First-principles data

| Crystal | Space group | Case | Theory | Remark | Result |
|---|---|---|---|---|---|
| Ti3NiN | Cmcm | at the lattice parameters of Zr3NiN | r²SCAN | - | mean distance to the nearest neighbour 2.314 Å; mean distance from the Ti site to its 2 nearest neighbours 2.229 Å |
| Y2ScRh3Ni3In3 | Imm2 | biaxially strained by -0.5% in the (010) plane | PET-OMAD-S (machine-learned potential) | without LO-TO splitting | highest zone-center phonon frequency 235 cm-1 |